transition-state theory with Eckart tunneling on ωB97M-V//ωB97X-D3(BJ) run on oxo-transfer reaction Ru(CH2CHCHCH2)(CO)2 + N2O → RuO(CH2CHCHCH2)(CO)2 + N2 in the gas phase (remark: this method missed its lab check on rates; a far lower saddle may exist) finished: log10 of the reaction probability per collision (100 °C, high-pressure limit) = -20.5, log10 of the reaction probability per collision (200 °C, high-pressure limit) = -17.1, log10 of the reaction probability per collision (300 °C, high-pressure limit) = -14.8, log10 of the reaction probability per collision (400 °C, high-pressure limit) = -13.2
transition-state theory with Eckart tunneling on ωB97M-V//ωB97X-D3(BJ) run on the gas-phase protolysis Al(CH3)2Cl + HBr → Al(CH3)2Br + HCl (remark: this method missed its lab check on rates; overstated, as the saddle lies below the reactants) finished: log10 of the reaction probability per collision (100 °C, high-pressure limit) = -3.3, log10 of the reaction probability per collision (200 °C, high-pressure limit) = -3.5, log10 of the reaction probability per collision (300 °C, high-pressure limit) = -3.6, log10 of the reaction probability per collision (400 °C, high-pressure limit) = -3.6
transition-state theory with Eckart tunneling on ωB97M-V//ωB97X-D3(BJ) run on gas-phase protolysis Mo(CH2CHCH2)Cp(CO)2 + CH3CH(CH3)OH → Mo(CH3CH(CH3)O)Cp(CO)2 + CH3CHCH2 (remark: this method missed its lab check on rates) finished: log10 of the reaction probability per collision (100 °C, high-pressure limit) = -18.9, log10 of the reaction probability per collision (200 °C, high-pressure limit) = -16.3, log10 of the reaction probability per collision (300 °C, high-pressure limit) = -14.6, log10 of the reaction probability per collision (400 °C, high-pressure limit) = -13.4
transition-state theory with Eckart tunneling on ωB97M-V//ωB97X-D3(BJ) run on gas-phase formation of AlH3 and SiH3CH2CH3 from AlH2(C2H5) and SiH4 via ligand exchange (remark: not checked against measurements) finished: log10 of the reaction probability per collision (100 °C, high-pressure limit) = -17.5, log10 of the reaction probability per collision (200 °C, high-pressure limit) = -14.8, log10 of the reaction probability per collision (300 °C, high-pressure limit) = -13.0, log10 of the reaction probability per collision (400 °C, high-pressure limit) = -11.7
transition-state theory with Eckart tunneling on ωB97M-V//ωB97X-D3(BJ) run on gas-phase abstraction Rh(EtCp)(chd) + H → Rh(cyclo[CH2CHCHCHCHCH])(EtCp) + H2, chd: 1,3-cyclohexadiene (remark: not checked against measurements) finished: log10 of the reaction probability per collision (100 °C, high-pressure limit) = -4.0, log10 of the reaction probability per collision (200 °C, high-pressure limit) = -3.7, log10 of the reaction probability per collision (300 °C, high-pressure limit) = -3.5, log10 of the reaction probability per collision (400 °C, high-pressure limit) = -3.3
transition-state theory with Eckart tunneling on ωB97M-V//ωB97X-D3(BJ) run on Pt(CH3)2(CO)2 + N2H4 → Pt(NH2NH)(CH3)(CO)2 + CH4 (gas-phase protonolysis) (remark: this method missed its lab check on rates) finished: log10 of the reaction probability per collision (100 °C, high-pressure limit) = -29.4, log10 of the reaction probability per collision (200 °C, high-pressure limit) = -24.5, log10 of the reaction probability per collision (300 °C, high-pressure limit) = -21.2, log10 of the reaction probability per collision (400 °C, high-pressure limit) = -18.8
transition-state theory with Eckart tunneling on ωB97M-V//ωB97X-D3(BJ) run on BBr3 + HN(CH3)2 → BBr2N(CH3)2 + HBr (gas-phase protonolysis) (remark: this method missed its lab check on rates; overstated, as the saddle lies below the reactants) finished: log10 of the reaction probability per collision (100 °C, high-pressure limit) = -1.9, log10 of the reaction probability per collision (200 °C, high-pressure limit) = -2.7, log10 of the reaction probability per collision (300 °C, high-pressure limit) = -3.2, log10 of the reaction probability per collision (400 °C, high-pressure limit) = -3.5
transition-state theory with Eckart tunneling on ωB97M-V//ωB97X-D3(BJ) run on homogeneous gas reaction SiH2Cl2 + GeH3 → SiH2Cl + GeH3Cl (abstraction route) finished: log10 of the reaction probability per collision (100 °C, high-pressure limit) = -18.3, log10 of the reaction probability per collision (200 °C, high-pressure limit) = -15.3, log10 of the reaction probability per collision (300 °C, high-pressure limit) = -13.3, log10 of the reaction probability per collision (400 °C, high-pressure limit) = -11.9